DFT results

r2SCAN run on Sc2Fe3Co (R-3m, #166) finished: mean Bader charge (Sc) = 1.43 e, mean Bader charge (Fe) = -0.63 e, mean Bader charge (Co) = -0.96 e